First-principles data

cubic K2SiF6, -1.5% uniaxial strain along [111] | PBEsol | unit cell dimension a: 8.073 angstrom | D_calc: 2.781 g/cm³ | average distance from each atom to its closest neighbor: 1.958 angstrom | shortest K nearest-neighbour distance: 2.851 angstrom | longest K bond length in the first coordination shell: 2.889 angstrom | average Poisson strain: 0.452 % [experiment: unstrained K2SiF6 (K2PtCl6 type, Fm-3m): a = 8.17 Å; unstrained K2SiF6 (cubic, Fm-3m): density 2.66 g/cm³]
HfZrS4, sheet, -3% biaxial strain in its plane | r2SCAN | electron affinity χ: 5.32 eV
tetragonal AlBP2 [P-4m2] | r2SCAN | calculated direct gap Eg,dir: 1.047 eV
CaCu5-type LaCo5 [P6/mmm], +1% biaxial strain in the (0001) plane | LDA | total magnetic moment per atom: 1.12 μB per atom [experiment: unstrained LaCo5 (CaCu5 type, P6/mmm): saturation moment per atom 1.18 μB (4.2 K)]